[MACE-MPA-0 (machine-learned potential)] In2Ga3P3Sb2 in R3m: G_VRH = 22.61 GPa, VRH Young's modulus = 59.55 GPa, C11 = 86.98 GPa, C12 = 36.29 GPa, C13 = 34.82 GPa, C33 = 103.1 GPa
[PET-OMAD-S (machine-learned potential)] Li4CaSb2 in R-3m: G_VRH = 25.68 GPa, VRH Young's modulus = 60.70 GPa, C11 = 78.97 GPa, C12 = 13.34 GPa, C13 = 10.81 GPa, C33 = 60.91 GPa
[PET-OMat-S (machine-learned potential)] B2Al2NAs2P in P1: G_VRH = 77.31 GPa, VRH Young's modulus = 191.2 GPa, highest Γ-point phonon frequency of the simulation cell = 794.5 cm^-1, mixing energy relative to B2Al2NP3 and B2Al2NAs3 in the C2 structure = -5.519 meV/atom, Hill-averaged Poisson ratio = 0.237, v_L (polycrystal) = 7.604 km s⁻¹
[DFT (PBEsol)] tetragonal Mg2KInS4 in I-42m: G_VRH = 11.84 GPa, VRH Young's modulus = 31.82 GPa, C11 = 91.89 GPa, C12 = 42.59 GPa, C13 = 34.39 GPa
[DFT-LDA] Sc2SSe2 in Immm: G_VRH = 39.32 GPa, VRH Young's modulus = 96.69 GPa, Hill-averaged Poisson ratio = 0.229, v_L (polycrystal) = 5.083 km s⁻¹, v_t (polycrystal) = 3.012 km s⁻¹, θ_D from elastic constants = 357.5 K
[DFT (PBEsol)] Ba2AlBiO6 in Fm-3m: G_VRH = 91.12 GPa, VRH Young's modulus = 224.9 GPa, C11 = 237.9 GPa, C12 = 92.53 GPa, C44 = 106.0 GPa, Hill-averaged Poisson ratio = 0.234
[PET-OMAD-S (machine-learned potential)] tetragonal NiAu2Zn in P4/mmm: G_VRH = 49.99 GPa, VRH Young's modulus = 135.8 GPa, C11 = 217.5 GPa, C12 = 128.7 GPa, C13 = 139.1 GPa, C33 = 188.4 GPa
[PET-OMat-S (machine-learned potential)] rhombohedral Mg4ZnSe5 in R3m: G_VRH = 16.68 GPa, VRH Young's modulus = 44.64 GPa, C11 = 72.70 GPa, C12 = 34.37 GPa, C13 = 29.82 GPa, C33 = 79.63 GPa
[DFT (PBEsol)] tetragonal Ag2CdSiTe4 in I-42m: G_VRH = 15.05 GPa, VRH Young's modulus = 40.90 GPa, C11 = 61.27 GPa, C12 = 41.77 GPa, C13 = 42.31 GPa
[DFT (PBEsol)] orthorhombic Sr2ZnBiAs in Cmc2_1: G_VRH = 24.40 GPa, VRH Young's modulus = 59.67 GPa, Hill-averaged Poisson ratio = 0.222, v_L (polycrystal) = 3.430 km s⁻¹, v_t (polycrystal) = 2.049 km s⁻¹, θ_D from elastic constants = 217.4 K
[PET-MAD-S 1.6 (machine-learned potential)] tetragonal Li2HgSiSe4 in I-4: G_VRH = 15.56 GPa, VRH Young's modulus = 40.61 GPa, C11 = 48.03 GPa, C12 = 24.31 GPa, C13 = 29.75 GPa, C33 = 49.21 GPa
[PET-MAD-S 1.6 (machine-learned potential)] orthorhombic Ag2HgGeSe2Te2 in Fmm2: G_VRH = 13.27 GPa, VRH Young's modulus = 36.31 GPa, Hill-averaged Poisson ratio = 0.368, v_L (polycrystal) = 3.162 km s⁻¹, v_t (polycrystal) = 1.445 km s⁻¹, θ_D from elastic constants = 157.0 K
[DFT (PBEsol)] Rb2Na2HgP2 in R-3m: G_VRH = 4.93 GPa, VRH Young's modulus = 13.57 GPa, C11 = 29.31 GPa, C12 = 9.99 GPa, C13 = 11.79 GPa
[SevenNet-0 (machine-learned potential)] trigonal HfV2Rh9 in P-3m1: G_VRH = 69.85 GPa, VRH Young's modulus = 191.0 GPa, highest Γ-point phonon frequency of the simulation cell = 213.0 cm^-1, mixing energy relative to VRh3 and HfRh3 in the Pm-3m structure = 3.807 meV/atom, Hill-averaged Poisson ratio = 0.367, v_L (polycrystal) = 5.348 km s⁻¹
[PET-OMat-S+D3(BJ) (machine-learned potential)] triclinic In2GaAlSb3As in P1: G_VRH = 24.61 GPa, VRH Young's modulus = 63.39 GPa, highest Γ-point phonon frequency of the simulation cell = 330.1 cm^-1, mixing energy relative to In2GaAlAs4 and In2GaAlSb4 in the I-4 structure = 7.554 meV/atom, Hill-averaged Poisson ratio = 0.288, empirically estimated Vickers hardness = 3.716 GPa
[PET-MAD-S 1.6 (machine-learned potential)] YAlTe2 in Pm: G_VRH = 29.98 GPa, VRH Young's modulus = 75.33 GPa, Hill-averaged Poisson ratio = 0.256, v_L (polycrystal) = 4.003 km s⁻¹, v_t (polycrystal) = 2.292 km s⁻¹, θ_D from elastic constants = 252.7 K
[PET-OMat-S+D3(BJ) (machine-learned potential)] ZrTi2S3H3Br3 in Cm: G_VRH = 28.37 GPa, VRH Young's modulus = 72.36 GPa, highest Γ-point phonon frequency of the simulation cell = 1305 cm^-1, mixing energy relative to ZrSHBr and TiSHBr in the R3m structure = 13.15 meV/atom, Hill-averaged Poisson ratio = 0.275
[PET-OMat-S+D3(BJ) (machine-learned potential)] monoclinic Sc2Br4ICl in Cm: G_VRH = 7.95 GPa, VRH Young's modulus = 20.18 GPa, highest Γ-point phonon frequency of the simulation cell = 303.5 cm^-1, mixing energy relative to ScBr2I and ScBr2Cl in the C2/m structure = 2.814 meV/atom, Hill-averaged Poisson ratio = 0.270
[rVV10] monoclinic TlCl2Br in Cm: G_VRH = 6.50 GPa, VRH Young's modulus = 16.95 GPa, Hill-averaged Poisson ratio = 0.304
[PET-MAD-S 1.6 (machine-learned potential)] cubic CuPF6 in Fm-3m: G_VRH = 3.85 GPa, VRH Young's modulus = 11.18 GPa, C11 = 50.22 GPa, C12 = 33.49 GPa, C44 = 2.15 GPa, Hill-averaged Poisson ratio = 0.452
[SevenNet-l3i5 (machine-learned potential)] orthorhombic Ti4CoCuAl4 in Amm2: G_VRH = 39.29 GPa, VRH Young's modulus = 106.6 GPa, highest Γ-point phonon frequency of the simulation cell = 342.5 cm^-1, mixing energy relative to Ti2CoAl2 and Ti2CuAl2 in the I4mm structure = 10.47 meV/atom, Hill-averaged Poisson ratio = 0.357, v_L (polycrystal) = 6.094 km s⁻¹
[PET-OMat-S+D3(BJ) (machine-learned potential)] Cs2AgAuTe2 in P-6m2: G_VRH = 15.32 GPa, VRH Young's modulus = 38.84 GPa, C11 = 68.74 GPa, C12 = 33.36 GPa, C13 = 10.55 GPa, C33 = 32.35 GPa
[PET-OMAD-S (machine-learned potential)] monoclinic MgSiP2O8 in C2/m: G_VRH = 80.22 GPa, VRH Young's modulus = 188.5 GPa, Hill-averaged Poisson ratio = 0.175, v_L (polycrystal) = 7.818 km s⁻¹, v_t (polycrystal) = 4.907 km s⁻¹, θ_D from elastic constants = 745.0 K
[PET-OMat-S (machine-learned potential)] tetragonal TiVCo2As2 in P-4m2: G_VRH = 78.53 GPa, VRH Young's modulus = 199.7 GPa, C11 = 254.8 GPa, C12 = 85.93 GPa, C13 = 96.63 GPa, C33 = 241.7 GPa